DFT results

Ba1 O6 Pb1 Zr2 (space group #123) | PBEsol (remark: doubtful) | electron effective mass m*: 0.70 m_e
β-silicon nitride (space group #176) | LDA | calculated band gap: 4.21 eV; vs observed: Si3N4 (amorphous): band gap 5.0 eV (298 K)
Ag1 W2 (space group #69), (001) surface plane, 13.9 Å film | r2SCAN | surface energy per unit area: 4.05 J/m2
Al2 Co1 Cu1 (space group #26) | SevenNet-0 (machine-learned potential) | volume: 12.7 Å^3/atom